Al4SnO7 (Pmn21); r2SCAN meta-GGA (remark: signs depend on the cell's orientation); electro-optic coefficient r33 -2.07 pm/V; electro-optic coefficient r42 -1.68 pm/V; electro-optic coefficient r13 -1.34 pm/V; electro-optic coefficient r51 -1.33 pm/V; electro-optic coefficient r23 -1.30 pm/V
half-Heusler TaCoSn (F-43m); r2SCAN meta-GGA (remark: signs depend on the cell's orientation); electro-optic coefficient r41 -1.62 pm/V